{"formula": "Al3P2As", "sg": "Imm2, No. 44", "case": "(0 1 0) surface, 11.8-Å-thick slab", "xc": "PBE", "electron affinity χ [eV]": 4.3}
{"formula": "SrCd2As2", "sg": "P-3m1, No. 164", "case": "(10-11) surface, 3.4-Å-thick slab", "xc": "PBE", "electron affinity χ [eV]": 3.1}
{"formula": "HgLiTe", "sg": "Pnma, No. 62", "case": "(1 0 0) surface, 7.8-Å-thick slab", "xc": "PBEsol", "electron affinity χ [eV]": 4.0}
{"formula": "HfSnO4", "sg": "P21/m, No. 11", "case": "(0 1 0) surface, 7.0-Å-thick slab", "xc": "PBEsol", "electron affinity χ [eV]": 4.5}
{"formula": "PbS", "case": "sheet", "xc": "HSE06", "electron affinity χ [eV]": 2.8}
{"formula": "clausthalite (PbSe)", "case": "(0 0 1) surface, 15.5-Å-thick slab", "xc": "HSE06@PBE", "electron affinity χ [eV]": 3.7, "experiment": "PbSe (Fm-3m): electron affinity 4.2 eV"}
{"formula": "1T-HfSe2", "sg": "P-3m1, No. 164", "case": "sheet, thickness of 2 layers", "xc": "LDA", "electron affinity χ [eV]": 5.2}
{"formula": "C", "case": "P substituting for C in a sheet, 1 in 32", "xc": "PBEsol", "electron affinity χ [eV]": 4.3}
{"formula": "YAlO3", "sg": "R-3c, No. 167", "case": "(11-20) surface, 10.6-Å-thick slab", "xc": "BLYP", "electron affinity χ [eV]": 2.0}
{"formula": "GaN", "case": "(10-10) film, roughly 8 Å in thickness, outermost Ga sites occupied by B", "xc": "LDA", "electron affinity χ [eV]": 4.2}
{"formula": "rhombohedral BiI3", "case": "sheet, thickness of 4 layers", "xc": "r2SCAN+rVV10", "electron affinity χ [eV]": 3.9}
{"formula": "ordered AlAs0.5Sb0.5", "sg": "R3m, No. 160", "case": "(11-20) surface, 8.5-Å-thick slab", "xc": "PBEsol", "electron affinity χ [eV]": 4.1}